r2SCAN+rVV10 gives an O atom (in C12H10Co2O6; bonded to C, and to Al of the surface; O-C 1.19 Å, O-surface Al 2.02 Å) of reacted dicobalt hexacarbonyl tert-butylacetylene (rearranged) on pristine AlN(10-10) (θ = 0.59 nm⁻²) (remark: other products may be lower) a z coordinate relative to the highest non-hydrogen atom of the slab without adsorbate of 1.9 Å. r2SCAN+rVV10 predicts that a C atom (bonded to N and 3 C; C-N 1.49 Å, C-C 1.53 Å) of intact adsorbed SiH2(NHtBu)2 on bare NiSi(010), in the setting Pnma, whose b is the shortest axis (coverage 0.44 per nm²) (remark: the thin slab distorts; the surface is metastable, as it has a lower form) has a z coordinate relative to the highest non-hydrogen atom of the slab without adsorbate of 4.2 Å. r2SCAN+rVV10 predicts that a C atom (in C4F5; bonded to 2 C and F; C-C 1.35 to 1.43 Å, C-F 1.37 Å) of reacted hexafluorobutadiene (split into F (on Hf) and C4F5 (on O)) on hydroxylated monoclinic (-111) HfO2 with surface densities of 2.3 × 10¹⁴ cm⁻² terminal OH, 2.3 × 10¹⁴ cm⁻² bridging OH and 2.3 × 10¹⁴ cm⁻² H2O (θ = 0.76 nm⁻²) (remark: other products may be lower) has a z coordinate relative to the highest non-hydrogen atom of the slab without adsorbate of 1.8 Å. r2SCAN+rVV10 gives a Cl atom (bonded to W; Cl-W 2.26 Å) of intact adsorbed WOCl4 on Ir(111), with a quarter layer of O in fcc hollows (2×2) (coverage 0.98 per nm²) (remark: partly dissociated, with a bond stretched by over 18%; at best metastable, as a reacted form is lower; a bond of the surface opens) a z coordinate relative to the highest non-hydrogen atom of the slab without adsorbate of 3.3 Å. r2SCAN+rVV10 gives an N atom (bonded to 2 C and Hf, and to Ta of the surface; N-C 1.47 Å, N-Hf 2.29 Å, N-surface Ta 2.30 Å; one of 2 alike) of intact adsorbed Hf(NMe2)4 on bare cubic TaN(100), distorted (coverage 0.65 per nm²) (remark: the thin slab distorts; the surface is metastable, as it has a lower form) a z coordinate relative to the highest non-hydrogen atom of the slab without adsorbate of 1.8 Å. r2SCAN+rVV10 gives a C atom (bonded to 3 F and C; C-F 1.33 to 1.35 Å, C-C 1.55 Å) of intact adsorbed hexafluoroacetylacetone (enol) on bare β-Ga2O3(010) (coverage 0.73 per nm²) (remark: the surface is metastable, as it has a lower form; at best metastable, as a reacted form is lower; a bond of the surface opens) a z coordinate relative to the highest non-hydrogen atom of the slab without adsorbate of 2.5 Å. r2SCAN+rVV10 predicts that a Xe atom (no bond to the surface) of reacted XeF2 (split into Xe (with no bond to the surface) and 2 × F (on Ti)) on TiN(111), with a full layer of NH in the places of the next N (coverage 1.08 per nm²) (remark: an idealized termination; other products may be lower) has a z coordinate relative to the highest non-hydrogen atom of the slab without adsorbate of 3.7 Å.